Simulation summary

compound; space group; system; theory; strain perpendicular to the (0001) plane [%]
21R-SiC; R3m; +1% biaxial strain in the (0001) plane; GGA-PBEsol; -0.206
Mg7Li; P-6m2; -1.5% biaxial strain in the (0001) plane; GGA-PBEsol; 0.781
BiMn2ScO6; R3; -1.6% biaxial strain in the (0001) plane; GGA-PBE; 1.893
Ti4C3N; No. 166; -0.75% biaxial strain in the (0001) plane; GGA-PBE; 0.377
tin germanide (SnGe3); No. 160; -1% biaxial strain in the (0001) plane; GGA-PBEsol; 0.470
1T-PtSSe; -; +0.8% biaxial strain in the (0001) plane; PBE+D3(BJ); -1.120
Ir-Al-Cu compound IrAl5Cu; No. 187; +1.5% biaxial strain in the (0001) plane; GGA-PBE; -1.381
GeSiCSn; P3m1; +2.4% biaxial strain in the (0001) plane; GGA-PBE; -0.697